| Compound | Space group | Method | Result |
|---|---|---|---|
| BiK$_2$O$_3$ | C2/m, no. 12 | r²SCAN | shortest Bi–O bond length 2.28 Å; shortest K–O bond length 2.60 Å |
| Ru$_3$Sn$_5$Y$_2$ | Ibam, no. 72 | r²SCAN | shortest Ru–Sn bond length 2.57 Å; shortest Y–Sn bond length 3.24 Å |